Simulation summary

1. monoclinic AlIn$_{3}$PAs$_{3}$ (space group Cm, monoclinic): AM05 (remark: doubtful: it includes the strain energy of another functional's geometry) E$_{mix}$ (ref. In$_{4}$PAs$_{3}$ and Al$_{4}$PAs$_{3}$, both C2/m) 14.61 meV/atom